DFT results

formula  symmetry  system  theory  result
La2Pt4Al3Si  P-4m2  neutral La vacancy, 30-atom cell  HSE06  DOS near EF (about ±0.4 eV) 0.469 states/eV per atom
hexagonal ScRh6P4  P-6, No. 174  Pt atom occupying a Rh lattice site (11-fold site), sublattice concentration 1/18  HSE06  DOS near EF (about ±0.4 eV) 0.311 states/eV per atom
trigonal Zr6RhSb2  P31m, No. 157  neutral antisite Rh on the Sb sublattice, 27 atoms/cell  HSE06  DOS near EF (about ±0.4 eV) 0.624 states/eV per atom
hexagonal Y6FeIn2  P-62m, No. 189  Ga atom occupying an In lattice site, sublattice concentration 1/6  r2SCAN  DOS near EF (about ±0.4 eV) 0.813 states/eV per atom; spin polarization P close to the Fermi level 26.83 %; total spin moment per cell 3.812 Bohr magnetons; largest local magnetic moment (spin contribution) 2.677 Bohr magnetons
orthorhombic La5Co2Te  Fmmm, No. 69  Ni atom occupying a Co lattice site, sublattice concentration 1/8  PBEsol  DOS near EF (about ±0.4 eV) 1.059 states/eV per atom
monoclinic Ca2YCu4Ge4  C2/m, No. 12  Sr atom occupying a Ca lattice site, sublattice concentration 1/6  SOGGA11  DOS near EF (about ±0.4 eV) 0.419 states/eV per atom
tetragonal RhNiCu2  I-4m2, No. 119  -  r2SCAN  DOS near EF (about ±0.4 eV) 0.821 states/eV per atom; spin polarization P close to the Fermi level -45.88 %; largest local magnetic moment (spin contribution) 0.813 Bohr magnetons
rhombohedral VTi3C3N  R3m, No. 160  O atom occupying a N lattice site, sublattice concentration 1/4  r2SCAN  DOS near EF (about ±0.4 eV) 0.357 states/eV per atom
rhombohedral Mg5Y  R32, No. 155  neutral C interstitial, 24 atoms/cell  HSE06  DOS near EF (about ±0.4 eV) 0.460 states/eV per atom
monoclinic HfTi2Ni2Si3  Pm, No. 6  neutral Ni vacancy (3-fold site), 32 atoms/cell  r2SCAN+rVV10  DOS near EF (about ±0.4 eV) 0.752 states/eV per atom
tetragonal V6MoFe  P4/mmm, No. 123  -  r2SCAN-L  DOS near EF (about ±0.4 eV) 1.101 states/eV per atom
L12 VIr3  -  -  rVV10  DOS near EF (about ±0.4 eV) 0.730 states/eV per atom